{"compound": "cobalt (0001) surface with adsorbed AlCl", "system": "simulation cell of 0.85 nm² in the surface plane", "method": "rev-vdW-DF2", "remark": "not checked against measurements", "adsorption energy per adsorbate averaged over the adlayer, 1.2 per square nanometre, negative if bound [eV]": -2.66, "adsorption energy per adsorbate averaged over the adlayer, 5.9 per square nanometre, negative if bound [eV]": -2.81, "adsorption energy per adsorbate averaged over the adlayer, 7.1 per square nanometre, negative if bound [eV]": -2.83, "adsorption energy per adsorbate averaged over the adlayer, 8.2 per square nanometre, negative if bound [eV]": -2.83, "adsorption energy per adsorbate averaged over the adlayer, 9.4 per square nanometre, negative if bound [eV]": -2.83, "adsorption energy per adsorbate averaged over the adlayer, 10.6 per square nanometre, negative if bound [eV]": -2.64}
{"compound": "the aqueous cleavage of the Si-Si bond of Si(SiH3)F2-SiH3 (a cluster model of silicon) by F⁻ with NH4⁺", "system": "3 further explicit waters, etchant at 1 mol/L, its parts already together, associative path", "method": "ωB97M-V/SMD//B3LYP-D4", "remark": "this method missed its lab check", "ΔG‡ at 25 °C (maximum rise in G from the reactants or any prior minimum) [kJ mol⁻¹]": 61.5, "common logarithm of the transition-state theory (TST) rate per bond per second with 1 molar pre-associated etchant at 25 °C": 2.0}
{"compound": "H transfer from H2O2* to iPr-amd* to form HiPr-amd* and OOH* on Cu(111)", "system": "HiPr-amd: N,N'-diisopropylacetamidine, iPr-amd: N,N'-diisopropylacetamidinate", "method": "harmonic transition-state theory on optB88-vdW//rev-vdW-DF2", "remark": "the same calculation in rev-vdW-DF2 missed its lab check on barriers", "log10(k_f/s⁻¹) at 200 °C, per site at unit coverages": 11.1, "log10(k_f/s⁻¹) at 300 °C, per site at unit coverages": 11.0, "log10(k_f/s⁻¹) at 400 °C, per site at unit coverages": 11.0, "lg(k_rev/s⁻¹) at 300 °C, site-normalised, unit coverages": 9.3}
{"compound": "transition state in the aqueous cleavage of the Si-Cl bond of SiH(SiH3)2-Cl (a cluster model of silicon after a halogen's etch) by acid hydrolysis with H3O⁺", "system": "3 further explicit waters, etchant at 1 mol/L, direct path with no adduct; at this point: Si-O forms and Si-Cl breaks", "method": "B3LYP-D4/C-PCM", "length of the Si–Cl bond to the leaving group [angstrom]": 2.919, "magnitude of the imaginary frequency ν‡ [cm-1]": 88, "interatomic distance r(Si-O) for the developing bond [angstrom]": 1.889, "bond angle between the attacking and departing groups [deg]": 153}
{"compound": "amorphous phase of Na2Si2O5", "system": "reaction Na-O + H2O → Na-OH + H-O of one molecule with one Na-O bond, a single bond of length 2.48 Å selected for low TS energy, target Na bound to 4 O, departing O bound to 1 Si plus 3 Na at 96°, 120° and 121° from the bond", "method": "transition-state theory on r2SCAN+rVV10", "remark": "not checked against measurements; a learned potential made the glass; other bonds change too; the search is unsure in glasses with a metal; leaves out any barrier to the bond's final parting; includes a lasting rearrangement of the glass; no tunnelling or back reaction", "log10 of the reaction rate per bond in s⁻¹ at 400 °C, in equilibrium with the gas at 1 bar": 9.0, "log10 of the reaction rate per bond in s⁻¹ at 900 °C, in equilibrium with the gas at 1 bar": 8.0}
{"compound": "SiHCl3/MoSi2(110) (tetragonal phase, Mo/Si-terminated)", "method": "rev-vdW-DF2", "minimum bond length from adsorbed-species chlorine to surface molybdenum [angstrom]": 2.58, "minimum bond length from adsorbed-species silicon to surface molybdenum [angstrom]": 2.46, "minimum bond length from adsorbed-species hydrogen to surface molybdenum [angstrom]": 1.79, "longest Cl-Si bond length in the adsorbate [angstrom]": 2.40, "intra-adsorbate Si–H bond length [angstrom]": 1.83}
{"compound": "amorphous Al2O3 with 7.2 OH per nm²", "system": "tricarbonyl(cycloheptatriene)molybdenum adsorbed on a full inhibitor layer of acetic acid (bound by AcOH + OH* → C2H3O2* + H2O; 5.4 per nm²), 1.11 nm² cell", "method": "r2SCAN+rVV10", "remark": "one patch of a glass that a learned potential made; the reference layer relaxed to a lower form; the slab has a lower form", "smallest separation between an H atom of the molecule and an O atom of an inhibitor [angstrom]": 2.38, "elevation of the precursor's Mo above the highest non-hydrogen atom of the undisturbed layer [angstrom]": 2.5, "net molecular charge in the adsorbed state (Bader partitioning) [e]": -0.01}
{"compound": "SiF3CH3(ads) → SiF2CH3(ads) + F(ads) on Si-terminated TaSi2(10-12)", "method": "optB88-vdW//rev-vdW-DF2", "remark": "not checked against measurements", "reaction energy with each species adsorbed separately [eV]": 0.05}
{"compound": "bare Si(100) in the p(2×2) buckled-dimer reconstruction", "system": "O atom (bonded to C; O-C 1.18 Å) of intact adsorbed Co(CO)3(NO), θ = 0.85 nm⁻²", "method": "r2SCAN ΔSCF on r2SCAN+rVV10 geometries", "remark": "its lab check passed, but had no case like this; less sure, as electrons probably drifted into a level that the hole pulls down", "O 1s XPS binding energy referred to the vacuum level of the surface before adsorption and calibrated to a single measured peak [eV]": 536.74}
{"compound": "reaction Al(iPr-amd)(CH3)2* → Al(iPr-amd)(CH3)* + CH3* on Al/Co-terminated CoAl(110)", "system": "iPr-amd: N,N'-diisopropylacetamidinate", "method": "r2SCAN+rVV10//rev-vdW-DF2", "remark": "this method puts whole depositions too far uphill; the slab's lower magnetic state isn't used", "reaction energy with each species adsorbed separately [eV]": -0.93}
{"compound": "amorphous In-Ga-Zn oxide (In:Ga:Zn = 3:1:2)", "system": "In atom (bonded to 6 O at 2.07 to 2.55 Å), defect-free, quenched sample 1", "method": "HSE06 on r2SCAN geometries", "remark": "such values missed their lab check, which had only other elements; a learned potential made the glass", "¹¹⁵In quadrupole coupling C_Q (eQV_zz/h) [MHz]": -356}
{"compound": "CH2NC(a) → CH2(a) + CN(a), CoSi(100), Co/Si termination", "method": "RPBE//rev-vdW-DF2", "reaction barrier measured from the adsorbed reactant [eV]": 1.01}